formula & space group & functional & enthalpy of mixing ΔH_mix from the P213 end members SnO and GeO [meV atom⁻¹] \\
\hline
Sn₃GeO₄ & R3 & rMS-RPBEl & -7.397 \\